Formula & Symmetry & System & Functional & Result \\
\hline
NiIr5 & Cmmm & biaxially strained by -1% in the (001) plane & r2SCAN meta-GGA & distance from Ir to its farthest first-shell neighbor 2.706 angstrom; out-of-plane strain ε⊥ for the (001) orientation 0.971 % \\
LiO2Br & P42/ncm & biaxially strained by -1.2% in the (001) plane & HSE06+D3 & atomic volume 14.2 Å³/atom \\